CHCO(a) → CHC(a) + O(a) on the Co(0001) facet; r2SCAN+rVV10//rev-vdW-DF2 (remark: not checked against measurements); reaction energy (each species adsorbed separately): -0.45 eV
Ta(110) with 4.9 Cl per nm² on its terrace, etch step *TaCl3 + *Cl → TaCl4(g) (the Ta is an adatom, and takes Cl from the terrace), 1.23 nm² cell; r2SCAN+rVV10 (remark: not checked against measurements; the open-shell product is less sure); reaction energy (to the separated products): 4.87 eV; desorption energy of the gaseous product (from its lowest adsorbed form found): 4.53 eV